DFT results

compound & symmetry & functional & largest screened d-shell local moment in the paramagnetic phase [μ_B] & max. instantaneous d moment [μ_B] & QP mass enhancement \\
\hline
Co$_{2}$HfZnZr & C2 & PBEsol+DMFT & 0.150 & 1.419 & 1.192 \\